First-principles data

AlAgTi (space group #71) by AM05 → mean atomic volume 16.1 Å^3/atom